Calculated properties

Within RPBE, the Al₃Ti(103) surface Al vacancy (D022, Al-terminated) (ideal cut, lowest-energy termination) (remark: not checked against measurements; uses lower magnetic states in which it wasn't relaxed; this ideal face wouldn't be stable in equilibrium) is found to have an effective formation energy (against the bulk, stoichiometric crystal at 300 °C) of 0.03 eV.
Within r²SCAN+rVV10, the reaction MoO2Br2 → MoO2Br2* (in which the surface's Si-N bond parts) at a full inhibitor layer of acetic acid (bound by AcOH + NH2* → C2H3O2* + NH3; 4.3 per nm²) on amorphous Si₃N₄ with surface densities of 4.3 NH₂ and 4.3 NH per nm² (1.16 nm² cell) (remark: one patch of a glass that a learned potential made; the slab has a lower form) is found to have a reacting O-Si distance at the transition state of 1.83 Å, a reacting Si-N distance at the transition state of 2.10 Å and a reacting Mo-N distance at the transition state of 2.10 Å.
Within PBEsol on HSE06 geometries, P on N's site in wurtzite AlN (space group P63mc) (charge +3, spin 1/2, about C1 symmetry, nucleus: Al with 4 N at 1.87 to 1.91 Å, 4.98 Å from the atom with the most spin) (remark: a lower, rearranged state exists; the isotropic part lacks core polarization) is found to have an isotropic ²⁷Al hyperfine coupling a of 8.79 MHz and an axial ²⁷Al hyperfine coupling b (A∥ = a + 2b) of 2.16 MHz.
Within HSE06 on r²SCAN geometries, an O atom (bonded to 3 In; 3.11 Å from the defect) at an O vacancy holding one H (charge +1; as H on metal; the missing O was bonded to 2 In and 1 Zn; nearest metals In at 1.7 Å, In at 2.4 Å, Ga at 3.1 Å, Zn at 3.3 Å and In at 3.6 Å) in amorphous InGaZnO4 of low density (4.75 g/cm³) (remark: such values missed their lab check; a learned potential made the glass) is found to have a quadrupole coupling C_Q of ¹⁷O of 6.00 MHz.